First-principles data

trigonal Cs4I8InTl3 (space group P-3m1, trigonal) by PBEsol (remark: doubtful: it includes the strain energy of another functional's geometry) => formation enthalpy -1.16 eV per atom